Within r2SCAN meta-GGA, WIrO4 [#65] (biaxial ε∥ = +1%, (100) plane) is found to have an atomic volume of 11.3 A^3/atom.